First-principles data

AuPt$_{3}$Sr$_{2}$Ge$_{4}$ in No. 115 / DFT-r2SCAN / lattice parameter a 4.469 Å / unit-cell parameter c 10.06 Å
Ta2SnO6 in C2/m / DFT-HSE06 / lattice parameter a 10.02 Å / cell length b 3.850 Å / unit-cell parameter c 7.523 Å / density ρ 7.292 g/cm³ / average nearest-neighbor distance 1.945 Å / angle between the a and c axes of the conventional cell 115.2 deg